* diamond cubic Si [Fd-3m, #227], F–Bi defect pair (F<sub>i</sub>–Bi<sub>Si</sub>), minimum-energy configuration at every charge state: HSE06 (remark: the pair may not be bound; a charge isn't stable at this strain) transition level above the valence band top at -2% biaxial strain in the (001) plane in the most favourable orientation (+2/0) -0.003 eV